| Crystal | Symmetry | Functional | Result |
|---|---|---|---|
| Er4Rh7Sb6 | Im-3m, #229 | r2SCAN | superconducting energy gap in the absence of 4f moments 0.096 meV; London penetration depth λ_L without 4f magnetic moments 91 nm; superconducting coherence length without 4f magnetic moments 500 nm; phonon-enhanced Sommerfeld coefficient 27 mJ/(K² mol of formula units); density of states at the Fermi level for both spins 0.46 per eV per atom; unscreened plasma frequency 2.6 eV |
| SmZn5 | P6/mmm, #191 | r2SCAN | superconducting energy gap in the absence of 4f moments 0.084 meV; London penetration depth λ_L without 4f magnetic moments 49 nm; superconducting coherence length without 4f magnetic moments 1200 nm; phonon-enhanced Sommerfeld coefficient 6.3 mJ/(K² mol of formula units); density of states at the Fermi level for both spins 0.30 per eV per atom; unscreened plasma frequency 4.8 eV |
| HoRuSi | Pnma | r2SCAN | superconducting energy gap in the absence of 4f moments 0.30 meV; pairing gap spread in the absence of 4f magnetic moments 29 %; London penetration depth λ_L without 4f magnetic moments 82 nm; superconducting coherence length without 4f magnetic moments 120 nm; phonon-enhanced Sommerfeld coefficient 8.5 mJ/(K² mol of formula units); density of states at the Fermi level for both spins 0.77 per eV per atom |
| SmPd2Al3 | P6/mmm, #191 | r2SCAN | superconducting energy gap in the absence of 4f moments 0.065 meV; London penetration depth λ_L without 4f magnetic moments 43 nm; superconducting coherence length without 4f magnetic moments 1600 nm; phonon-enhanced Sommerfeld coefficient 7.9 mJ/(K² mol of formula units); density of states at the Fermi level for both spins 0.39 per eV per atom; unscreened plasma frequency 5.5 eV |
| Ho4Rh7Ge6 | Im-3m | r2SCAN | superconducting energy gap in the absence of 4f moments 0.018 meV; London penetration depth λ_L without 4f magnetic moments 80 nm; superconducting coherence length without 4f magnetic moments 2700 nm; phonon-enhanced Sommerfeld coefficient 30 mJ/(K² mol of formula units); density of states at the Fermi level for both spins 0.54 per eV per atom; unscreened plasma frequency 2.9 eV |
| SmPtAl | Pnma, #62 | r2SCAN | superconducting energy gap in the absence of 4f moments 0.18 meV; pairing gap spread in the absence of 4f magnetic moments 30 %; London penetration depth λ_L without 4f magnetic moments 74 nm; superconducting coherence length without 4f magnetic moments 280 nm; phonon-enhanced Sommerfeld coefficient 6.6 mJ/(K² mol of formula units); density of states at the Fermi level for both spins 0.60 per eV per atom |
| ErCoSi2 | Cmcm | r2SCAN | superconducting energy gap in the absence of 4f moments 0.15 meV; pairing gap spread in the absence of 4f magnetic moments 56 %; London penetration depth λ_L without 4f magnetic moments 50 nm; superconducting coherence length without 4f magnetic moments 550 nm; phonon-enhanced Sommerfeld coefficient 5.8 mJ/(K² mol of formula units); density of states at the Fermi level for both spins 0.42 per eV per atom |
| Nd3Pt2 | R-3, #148 | r2SCAN | superconducting energy gap in the absence of 4f moments 0.45 meV; pairing gap spread in the absence of 4f magnetic moments 22 %; London penetration depth λ_L without 4f magnetic moments 120 nm; superconducting coherence length without 4f magnetic moments 57 nm; phonon-enhanced Sommerfeld coefficient 20 mJ/(K² mol of formula units); density of states at the Fermi level for both spins 0.93 per eV per atom |